[rev-vdW-DF2] tetragonal KHSe [I4mm, #107]: lowest Γ-point phonon frequency excluding acoustic modes (imaginary reported as negative) = -165.0 cm⁻¹
[r²SCAN] tetragonal Co₄Rh [I4/m, #87], (001)-plane biaxial strain: +2%, cell clamped out of plane: lowest Γ-point phonon frequency excluding acoustic modes (imaginary reported as negative) = 164.3 cm⁻¹